| formula | symmetry | system | functional | remark | isotropic component of the ⁴⁵Sc hyperfine interaction [MHz] | anisotropic hyperfine constant b of ⁴⁵Sc (A∥ = a + 2b) [MHz] |
|---|---|---|---|---|---|---|
| orthorhombic HfO<sub>2</sub> | Pca2<sub>1</sub>, #29 | pair made of an aluminum substitutional on hafnium and a scandium substitutional on hafnium, charge -1, spin 1/2, about C1 symmetry, nucleus: Sc with 7 O at 2.04 to 2.57 Å, part of the defect, 2.57 Å from the atom with the most spin | r²SCAN on HSE06 geometries | transition-metal guests' couplings missed their lab check; this charge is never the stable one; the electron may be partly the host's own | -5.73 | 1.17 |
| wurtzite GaN | - | pair made of a scandium substitutional on gallium and a nitrogen self-interstitial, charge 0, spin 1/2, about C1 symmetry, nucleus: Sc with 5 N at 2.01 to 2.16 Å, part of the defect, 2.01 Å from the atom with the most spin | PBEsol on HSE06 geometries | transition-metal guests' couplings missed their lab check | -9.78 | 3.44 |